crystal & space group & system & theory & average nearest-neighbor distance [Å] & vertical distance between the film's topmost and bottommost nuclei [Å] & min. internuclear distance [Å] \\
\hline
TiMoC$_{2}$ & R$\bar{3}$m & (11$\bar{2}$0) facet, 9.1 Å thick film & DFT (r2SCAN) & 2.100 & 7.714 & 2.017 \\
ordered In$_{0.5}$Al$_{0.5}$P$_{0.5}$As$_{0.5}$ & R3m & (11$\bar{2}$0) facet, 4.1 Å thick film & DFT-PBE & 2.410 & 2.901 & 2.312 \\
CuPt-ordered InP$_{0.5}$As$_{0.5}$ & R3m & (11$\bar{2}$0) facet, 8.6 Å thick film & DFT-PBE & 2.580 & 7.168 & 2.546 \\
SrPd2Ge2 & I4/mmm & (100) surface, 4.4 Å film & DFT (r2SCAN) & 2.581 & 2.473 & 2.473 \\